First-principles data

## Al₂In₄N₃Sb₃ in P3m1
r²SCAN results
volume: 21.1 Å³ per atom